Simulation summary

r2SCAN molecular dynamics gives one impact of a neutral 25 eV Kr atom on Si(100)-(2×1), with one Cl on each dimer atom (incident along the normal, aimed at a point 0.1 Å from the highest Si atom, on a line that passes 0.75 Å from Cl 1.9 Å above the top and 0.10 Å from Si at the top, slab at 0 K, depths below the host's highest atom, negative above it) (remark: one trajectory, not a mean) an instantaneous slab kinetic energy (t = 1.3 fs) of 0.00 eV, an instantaneous slab kinetic energy (t = 9.8 fs) of 0.00 eV, an instantaneous slab kinetic energy (t = 18.5 fs) of 0.02 eV, an instantaneous slab kinetic energy (t = 27.4 fs) of 0.72 eV, an instantaneous slab kinetic energy (t = 33.6 fs) of 3.76 eV and an instantaneous slab kinetic energy (t = 40.3 fs) of 9.76 eV.